Computed values

YAuAl<sub>3</sub> in I4mm was studied in r2SCAN, where its Re(ε) at 633 nm equals -1.7 and its Im(ε) at 633 nm equals 27.
Pt3CuB in R-3m was studied in r2SCAN, where its ε<sub>2</sub> at 0.5 eV excluding the intraband (Drude) term equals 54, its ε<sub>2</sub> at 0.75 eV excluding the intraband (Drude) term equals 53, its ε<sub>2</sub> at 1 eV excluding the intraband (Drude) term equals 34, its ε<sub>2</sub> at 1.25 eV excluding the intraband (Drude) term equals 30, its ε<sub>2</sub> at 1.5 eV excluding the intraband (Drude) term equals 29 and its ε<sub>2</sub> at 2 eV excluding the intraband (Drude) term equals 16.
Within r2SCAN with spin–orbit coupling, C<sub>15</sub>H<sub>14</sub>F<sub>3</sub>N<sub>3</sub>O<sub>3</sub> in P-1 is found to have a valence-band spin splitting of 0.00 meV, a linear-in-k valence-band spin-splitting parameter of 0.00 eV Å, a spin-splitting energy ΔE (CB) of 0.00 meV and a conduction-band spin-splitting coefficient α of 0.00 eV Å.
Within r2SCAN+rVV10, C<sub>24</sub>H<sub>18</sub>N<sub>6</sub>O<sub>2</sub> in P-1 is found to have an average Bader charge of C of 0.27 e, an average Bader charge of H of 0.13 e, an average Bader charge of O of -1.24 e and an average Bader charge of N of -1.04 e.